DD-PBE0 on HSE06 geometries gives the Ga-N pair (Ga_Mg–N_O) in rock-salt MgO (charge +1, spin 1/2, about C2v symmetry, nucleus: O with 6 Mg at 2.08 to 2.11 Å, 3.04 Å from the atom with the most spin, mean of 4 alike) an isotropic ¹⁷O hyperfine coupling a of -0.52 MHz, an axial ¹⁷O hyperfine coupling b (A∥ = a + 2b) of -1.28 MHz, a quadrupole coupling eQVzz/h of ¹⁷O of 0.14 MHz and a net spin on the atom (in its Voronoi cell) of 0.005 electrons. HSE06 hybrid DFT predicts that Nb on Zr's site next to interstitial F in monoclinic ZrO2 [P21/c] (charge -2, spin 1, about C1 symmetry, nucleus: O with 2 Zr at 2.04 to 2.10 Å, 1 Nb at 2.18 Å and 1 F at 2.30 Å, 2.18 Å from the atom with the most spin) has an isotropic ¹⁷O hyperfine coupling a of 0.71 MHz, an axial ¹⁷O hyperfine coupling b (A∥ = a + 2b) of 1.38 MHz, a quadrupole coupling eQVzz/h of ¹⁷O of 2.75 MHz, a field-gradient asymmetry η of 0.05, a net spin on the atom (in its Voronoi cell) of 0.042 electrons and a net p spin on the atom (in its PAW sphere) of 0.007 electrons. PBEsol on HSE06 geometries predicts that the Al-vacancy pair (Al_Y–Va_O) in C-type Y2O3 (charge +1, spin 1/2, on the Y site with 6 O at a mean 2.28 Å, about C1 symmetry, nucleus: O with 4 Y at 2.20 to 2.36 Å, 6.09 Å from the atom with the most spin) has an isotropic ¹⁷O hyperfine coupling a of -11.8 MHz, an axial ¹⁷O hyperfine coupling b (A∥ = a + 2b) of -1.42 MHz, a quadrupole coupling eQVzz/h of ¹⁷O of -0.74 MHz and a net spin on the atom (in its Voronoi cell) of 0.012 electrons. PBEsol on HSE06 geometries gives the Fe-Zn pair (Fe_Ga–Zn_Ga) in β-Ga2O3 (charge +1, spin 3/2, on the Ga site with 4 O at a mean 1.84 Å and the Ga site with 6 O at a mean 2.00 Å, about C1 symmetry, nucleus: O with 1 Fe at 1.86 Å and 2 Ga at 1.89 Å, 1.86 Å from the atom with the most spin) (remark: the ground state is unsure) an isotropic ¹⁷O hyperfine coupling a of -4.93 MHz, an axial ¹⁷O hyperfine coupling b (A∥ = a + 2b) of -5.45 MHz, a quadrupole coupling eQVzz/h of ¹⁷O of 6.18 MHz and a net spin on the atom (in its Voronoi cell) of 0.092 electrons. DD-PBE0 on HSE06 geometries predicts that the La-Y pair (La_Al–Y_Al) in corundum (Al2O3) (charge +1, spin 1/2, about C1 symmetry, nucleus: O with 3 Al at 1.87 to 1.97 Å, 1 O at 2.12 Å and 1 Y at 2.51 Å, with the most spin) has an isotropic ¹⁷O hyperfine coupling a of -68.8 MHz, an axial ¹⁷O hyperfine coupling b (A∥ = a + 2b) of -81.5 MHz, a quadrupole coupling eQVzz/h of ¹⁷O of -7.85 MHz and a net spin on the atom (in its Voronoi cell) of 0.494 electrons. r2SCAN on HSE06 geometries gives the Mg-H pair (Mg_Hf–H_i) in Hf1 O2 [Pca21, #29] (charge 0, spin 1/2, about C1 symmetry, nucleus: O with 2 Hf at 2.00 to 2.09 Å and 1 Mg at 2.13 Å, 2.64 Å from the atom with the most spin) (remark: this charge is never the stable one; the electron may be partly the host's own; in a test radical the isotropic part was over 25% off the all-electron value) an isotropic ¹⁷O hyperfine coupling a of -13.3 MHz and an axial ¹⁷O hyperfine coupling b (A∥ = a + 2b) of -12.5 MHz. HSE06 hybrid DFT gives C on O's site next to La on Hf's site in HfZrO4 [Pc] (polar orthorhombic phase, Hf and Zr in alternate (001) planes, charge 0, spin 1/2, on the O site with 2 Hf and 2 Zr at a mean 2.19 Å, about C1 symmetry, nucleus: O with 2 Hf at 2.13 to 2.24 Å and 2 Zr at 2.17 to 2.41 Å, 2.55 Å from the atom with the most spin) (remark: this charge is never the stable one) an isotropic ¹⁷O hyperfine coupling a of -17.5 MHz, an axial ¹⁷O hyperfine coupling b (A∥ = a + 2b) of -6.90 MHz, a quadrupole coupling eQVzz/h of ¹⁷O of -1.11 MHz, a field-gradient asymmetry η of 0.59, a net spin on the atom (in its Voronoi cell) of 0.043 electrons and a net s spin on the atom (in its PAW sphere) of 0.002 electrons. PBEsol on HSE06 geometries gives Ni on Hf's site in HfSiO4 [I41/amd] (charge -2, spin 1, about C2v symmetry, nucleus: O with 1 Si at 1.61 Å, 1 Hf at 2.16 Å and 1 Ni at 2.20 Å, 2.2 Å from the atom with the most spin, mean of 2 alike) an isotropic ¹⁷O hyperfine coupling a of -17.9 MHz, an axial ¹⁷O hyperfine coupling b (A∥ = a + 2b) of -3.02 MHz and a net spin on the atom (in its Voronoi cell) of 0.031 electrons. r2SCAN on HSE06 geometries gives Mo on Zn's site in wurtzite ZnO [P63mc] (charge +3, spin 1/2, about Cs symmetry, nucleus: O with 3 Zn at 1.95 to 1.98 Å and 1 Mo at 2.16 Å, 2.16 Å from the atom with the most spin) (remark: in a test radical the isotropic part was over 25% off the all-electron value) an isotropic ¹⁷O hyperfine coupling a of -0.54 MHz and an axial ¹⁷O hyperfine coupling b (A∥ = a + 2b) of -1.70 MHz. r2SCAN on HSE06 geometries gives the B-S pair (B_Si–S_O) in alpha-quartz SiO2 (charge 0, spin 1/2, about C1 symmetry, nucleus: O with 1 B at 1.37 Å and 1 Si at 1.60 Å, 2.96 Å from the atom with the most spin) (remark: in a test radical the isotropic part was over 25% off the all-electron value) an isotropic ¹⁷O hyperfine coupling a of -5.31 MHz and an axial ¹⁷O hyperfine coupling b (A∥ = a + 2b) of -4.69 MHz. PBEsol on HSE06 geometries predicts that Ir on Ge's site in rutile GeO2 [P42/mnm] (charge +1, spin 1, about D2h symmetry, nucleus: O with 3 Ge at 1.88 to 1.90 Å, 3.92 Å from the atom with the most spin, mean of 8 alike) has an isotropic ¹⁷O hyperfine coupling a of -0.99 MHz, an axial ¹⁷O hyperfine coupling b (A∥ = a + 2b) of -0.78 MHz, a quadrupole coupling eQVzz/h of ¹⁷O of 7.74 MHz and a net spin on the atom (in its Voronoi cell) of 0.008 electrons. PBEsol on HSE06 geometries gives La on Zr's site next to interstitial H in ZrSiO4 [I41/amd] (charge +2, spin 1, about C1 symmetry, nucleus: O with 1 Si at 1.60 Å, 1 Zr at 2.17 Å and 1 La at 2.41 Å, 2.33 Å from the atom with the most spin) (remark: the defect's images may have set the spin's place) an isotropic ¹⁷O hyperfine coupling a of -2.94 MHz, an axial ¹⁷O hyperfine coupling b (A∥ = a + 2b) of -14.4 MHz, a quadrupole coupling eQVzz/h of ¹⁷O of 4.00 MHz and a net spin on the atom (in its Voronoi cell) of 0.175 electrons. DD-PBE0 on HSE06 geometries predicts that O on C's site next to Ti on Si's site in 4H-SiC [P63mc] (4H polytype, charge -1, spin 1/2, on the hexagonal site of C and the quasi-cubic site of Si, about Cs symmetry, nucleus: O with 2 Si at 1.68 Å and 1 Ti at 2.04 Å, part of the defect, 2.04 Å from the atom with the most spin) has an isotropic ¹⁷O hyperfine coupling a of 8.97 MHz, an axial ¹⁷O hyperfine coupling b (A∥ = a + 2b) of 0.62 MHz and a net spin on the atom (in its Voronoi cell) of 0.003 electrons. r2SCAN on HSE06 geometries predicts that W substituting for Sn (W_Sn) in cassiterite (SnO2) (charge +1, spin 1/2, about D2h symmetry, nucleus: O with 3 Sn at 2.05 to 2.06 Å, 4.98 Å from the atom with the most spin, mean of 4 alike) (remark: sensitive to the k-mesh; rough, as it's sensitive to the k-mesh; in a test radical the isotropic part was over 25% off the all-electron value) has an isotropic ¹⁷O hyperfine coupling a of -1.47 MHz and an axial ¹⁷O hyperfine coupling b (A∥ = a + 2b) of -0.68 MHz. HSE06 hybrid DFT predicts that vanadium substituting for Ti in antiferrodistortive SrTiO3 (charge -1, spin 1, about C1 symmetry, nucleus: O with 1 Ti at 1.93 Å, 1 V at 1.96 Å and 4 Sr at 2.68 to 2.81 Å, 1.96 Å from the atom with the most spin) (remark: some of the distortion may be the host's own) has an isotropic ¹⁷O hyperfine coupling a of 3.43 MHz, an axial ¹⁷O hyperfine coupling b (A∥ = a + 2b) of -1.71 MHz, a quadrupole coupling eQVzz/h of ¹⁷O of -1.40 MHz, a field-gradient asymmetry η of 0.65, a net spin on the atom (in its Voronoi cell) of 0.012 electrons and a net s spin on the atom (in its PAW sphere) of -0.001 electrons. r2SCAN on HSE06 geometries predicts that Rh substituting for Ti (Rh_Ti) in rutile TiO2 [P42/mnm, #136] (charge 0, spin 1/2, about C2h symmetry, nucleus: O with 1 Rh at 1.95 Å and 2 Ti at 1.98 to 1.99 Å, 1.95 Å from the atom with the most spin, mean of 2 alike) (remark: in a test radical the isotropic part was over 25% off the all-electron value) has an isotropic ¹⁷O hyperfine coupling a of -11.6 MHz and an axial ¹⁷O hyperfine coupling b (A∥ = a + 2b) of -16.3 MHz.